Calculations on platinum chromium oxide (PtCrO4) in I4_1md, No. 109 with hybrid DFT (HSE06) (remark: the magnetic order is undecided) yield a net magnetization of 0.33 Bohr magnetons per atom.